AM05 predicts that anticotunnite Mg2Si has an electronic density of states near the Fermi level (within about 0.4 eV) of 0.231 states/eV per atom.

r2SCAN+D3(BJ)-ATM gives a neutral vacant Pd site (Va_Pd) in Pd2AgCu5 [I4/mmm] (32-atom cell) an electronic density of states near the Fermi level (within about 0.4 eV) of 0.309 states/eV per atom.